DFT results

At the ωB97M-V/SMD//B3LYP-D4 level, the second transition state in the aqueous oxidation of the Si-Si bond of SiH2(SiH3)-SiH3 (a cluster model of silicon) by HO2⁻ (6 further explicit waters, etchant at 1 mol/L, multistep oxidation; at this point: Si-O forms, Si-Si breaks and O-O breaks) shows a Si–Si(leaving group) Wiberg bond index of 0.68, a q_IAO(central Si) of 0.15 e, a leaving-silicon IAO charge of 0.67 e and a Wiberg bond index of the forming Si–O bond of 0.18.

According to ωB97M-V/SMD//B3LYP-D4, the third transition state of the wet etch of Si by aqueous NH2O⁻, for cleavage of the Si-Si bond of the cluster SiF3-SiH3 (3 further explicit waters, etchant at 1 mol/L, associative path; at this point: Si-N breaks) has a Si–Si(leaving group) Wiberg bond index of 0.87, a q_IAO(central Si) of 1.64 e and a leaving-silicon IAO charge of 0.26 e.